When C11H12O5N2 (space group P1) is calculated with r2SCAN+rVV10 shifted to the HSE06 gap, the energy at which direct absorption first reaches 1 per micrometre is 3.73 eV, the calculated excess of the optical onset over the energy gap is 0.04 eV, the energy at which direct absorption first reaches 10 per micrometre is 3.78 eV, the coefficient of direct absorption for 589 nm light is 0.00 per μm and the ideal solar cell efficiency η (thickness L = 0.5 μm, direct absorption) is 0.4 %.
When monoclinic ZnCaTeO5 (space group C2/c) is calculated with r2SCAN shifted to the HSE06 gap, the energy at which direct absorption first reaches 1 per micrometre is 4.15 eV, the calculated excess of the optical onset over the energy gap is 0.33 eV, the energy at which direct absorption first reaches 10 per micrometre is 4.96 eV, the coefficient of direct absorption for 589 nm light is 0.00 per μm and the ideal solar cell efficiency η (thickness L = 0.5 μm, direct absorption) is 0.0 %.
When tetragonal K3RbO2 (space group P-4m2) is calculated with r2SCAN shifted to the HSE06 gap, the energy at which direct absorption first reaches 1 per micrometre is 3.56 eV, the calculated excess of the optical onset over the energy gap is 0.64 eV, the energy at which direct absorption first reaches 10 per micrometre is 4.01 eV, the coefficient of direct absorption for 589 nm light is 0.00 per μm and the ideal solar cell efficiency η (thickness L = 0.5 μm, direct absorption) is 0.9 %.
When MgGeSiO5 (space group C2/c) is calculated with r2SCAN shifted to the HSE06 gap, the energy at which direct absorption first reaches 1 per micrometre is 6.26 eV, the calculated excess of the optical onset over the energy gap is 0.63 eV, the energy at which direct absorption first reaches 10 per micrometre is 7.43 eV, the coefficient of direct absorption for 589 nm light is 0.00 per μm and the ideal solar cell efficiency η (thickness L = 0.5 μm, direct absorption) is 0.0 %.
When tetragonal LuTl2KF6 (space group I4/m) is calculated with r2SCAN shifted to the HSE06 gap, the energy at which direct absorption first reaches 1 per micrometre is 5.38 eV, the calculated excess of the optical onset over the energy gap is 0.02 eV, the energy at which direct absorption first reaches 10 per micrometre is 6.03 eV, the coefficient of direct absorption for 589 nm light is 0.00 per μm and the ideal solar cell efficiency η (thickness L = 0.5 μm, direct absorption) is 0.0 %.
When orthorhombic SrRa3Se4 (space group Cmmm) is calculated with r2SCAN+rVV10 shifted to the HSE06 gap, the energy at which direct absorption first reaches 1 per micrometre is 3.05 eV, the calculated excess of the optical onset over the energy gap is 0.09 eV, the energy at which direct absorption first reaches 10 per micrometre is 3.54 eV, the coefficient of direct absorption for 589 nm light is 0.00 per μm and the ideal solar cell efficiency η (thickness L = 0.5 μm, direct absorption) is 4.0 %.
When rhombohedral In4B6O15 (space group R3) is calculated with r2SCAN shifted to the HSE06 gap, the energy at which direct absorption first reaches 1 per micrometre is 5.57 eV, the calculated excess of the optical onset over the energy gap is 0.39 eV, the energy at which direct absorption first reaches 10 per micrometre is 6.63 eV, the coefficient of direct absorption for 589 nm light is 0.00 per μm and the ideal solar cell efficiency η (thickness L = 0.5 μm, direct absorption) is 0.0 %.
When trigonal KErSe2O8 (space group P-3) is calculated with r2SCAN shifted to the HSE06 gap (remark: 4f levels left out), the energy at which direct absorption first reaches 1 per micrometre is 6.65 eV, the calculated excess of the optical onset over the energy gap is 0.60 eV, the energy at which direct absorption first reaches 10 per micrometre is 7.12 eV, the coefficient of direct absorption for 589 nm light is 0.00 per μm and the ideal solar cell efficiency η (thickness L = 0.5 μm, direct absorption) is 0.0 %.
We ran r2SCAN+U shifted to the HSE06 gap on hexagonal YFO (space group P6_3/mmc) and found that its energy at which direct absorption first reaches 1 per micrometre is 3.10 eV, its calculated excess of the optical onset over the energy gap is 0.00 eV, its energy at which direct absorption first reaches 10 per micrometre is 3.16 eV, its coefficient of direct absorption for 589 nm light is 0.00 per μm and its ideal solar cell efficiency η (thickness L = 0.5 μm, direct absorption) is 3.5 %.
When triclinic C10H7Br2NO2 (space group P-1) is calculated with r2SCAN+rVV10 shifted to the HSE06 gap, the energy at which direct absorption first reaches 1 per micrometre is 4.15 eV, the calculated excess of the optical onset over the energy gap is 0.07 eV, the energy at which direct absorption first reaches 10 per micrometre is 4.24 eV, the coefficient of direct absorption for 589 nm light is 0.00 per μm and the ideal solar cell efficiency η (thickness L = 0.5 μm, direct absorption) is 0.0 %.
We ran r2SCAN+U+rVV10 shifted to the HSE06 gap on C4H14N2O10Te2V2 (space group P-1) and found that its energy at which direct absorption first reaches 1 per micrometre is 4.24 eV, its calculated excess of the optical onset over the energy gap is 0.06 eV, its energy at which direct absorption first reaches 10 per micrometre is 4.29 eV, its coefficient of direct absorption for 589 nm light is 0.00 per μm and its ideal solar cell efficiency η (thickness L = 0.5 μm, direct absorption) is 0.0 %.
When monoclinic TlKRb2I4 (space group P2/m) is calculated with r2SCAN+rVV10 shifted to the HSE06 gap, the energy at which direct absorption first reaches 1 per micrometre is 4.31 eV, the calculated excess of the optical onset over the energy gap is 0.07 eV, the energy at which direct absorption first reaches 10 per micrometre is 4.76 eV, the coefficient of direct absorption for 589 nm light is 0.00 per μm and the ideal solar cell efficiency η (thickness L = 0.5 μm, direct absorption) is 0.0 %.